Simulation summary

At the r²SCAN level, WSnO5 (Cm) shows a calculated band gap of 2.54 eV.